Computed values

RPA@r2SCAN predicts that hexagonal HfNbCS (P6_3mc, #186) has an energy difference ΔE with respect to the P-6m2 ordered configuration of 3.768 meV atom⁻¹.

HISS gives hexagonal CaLaGdCu6 (P6_3/mmc, #194) (remark: doubtful: it includes the strain energy of another functional's geometry) an energy difference ΔE with respect to the P-6m2 ordered configuration of -2.562 meV atom⁻¹.

HISS predicts that YRu3AlSn (P6/mmm) (remark: doubtful: it includes the strain energy of another functional's geometry) has an energy difference ΔE with respect to the P-6m2 ordered configuration of -17.53 meV atom⁻¹.

r²SCAN predicts that orthorhombic AgAuIn4 (Ama2, #40) (remark: doubtful: the cells may differ in a second way, such as a distortion that only some of them made, so their differences needn't come from the stated change) has an energy difference ΔE with respect to the P-6m2 ordered configuration of -7.791 meV atom⁻¹.